Calculated properties

## Ta2SiS2 [R-3m]
PBE+D3(BJ) results
average volume per atom: 18.2 Å3/atom

## ReTe2(001) [Pa-3], 13.1 Å film
PBEsol results
electronic density of states near the Fermi level (within about 0.2 eV): 0.613 states/eV per atom

## ordered Sn0.25Ge0.25Si0.5O2 [C2]
vdW-DF2 results
direction-averaged hole mass mh (harmonic mean): 3.111 m_e
alloy formation enthalpy from the C2221 parent compounds GeSiO4 and SnSiO4: 1.250 meV per atom

## InAlMgS4 [Imma]
r2SCAN results
remark: doubtful: it includes the strain energy of another functional's geometry
alloy formation enthalpy from the Fd-3m parent compounds MgIn2S4 and MgAl2S4: 19.16 meV per atom

## MoN [P63/mmc], O substituting for N, 1 in 16
PBE results
electronic density of states near the Fermi level (within about 0.4 eV): 0.478 states/eV per atom

## AlLaSrO4 [I4mm], Pb replacing Al, 1 in 5
PBE results
calculated width of the largest electronic gap close to EF: 2.125 eV
calculated energy of the lowest unoccupied state relative to the highest occupied state: 0.206 eV

## ordered GeSe0.5S1.5 [C2]
r2SCAN+D3(BJ) results
remark: doubtful
direction-averaged hole mass mh (harmonic mean): 0.588 m_e

## TiOBr [Pmmn], Te replacing Br, 25% Te
LAK results
electronic density of states near the Fermi level (within about 0.4 eV): 0.584 states/eV per atom

## Ru3Ta [Pm-3m], vanadium replacing Ta, 1 in 8
PBEsol results
energy of substitution: 0.48 eV

## MoTiN(110) [I41md], 4.4 Å film
PBEsol results
surface energy σ: 3.00 J/m^2

## SnGeBi2Sb2Te8, sheet
PBEsol results
remark: doubtful
E_vac − E_CBM: 4.38 eV

## Pt3PdSi4 [Pm], neutral Pt vacancy (site 1 of 3), 32-atom cell
PBEsol results
electronic density of states near the Fermi level (within about 0.4 eV): 0.244 states/eV per atom

## InGa3P4 [R3m], neutral Ga-on-P antisite (site 3 of 4), 32-atom cell, from the pure elements
revPBE+D3(BJ) results
remark: doubtful: it includes the strain energy of another functional's geometry
ΔEf: 2.38 eV

## KBe2BO3F2 [R32], neutral O interstitial, 36-atom cell
r2SCAN results
maximum host-atom displacement Δr_max: 0.451 Å

## AlSc2YN4 [P2/m]
MACE-MPA-0 (machine-learned potential) results
average volume per atom: 11.6 Å3/atom

## Cd3SSeTe(100) [Imm2], 6.6 Å film
PBEsol results
remark: doubtful: it includes the strain energy of another functional's geometry
surface energy σ: 0.34 J/m^2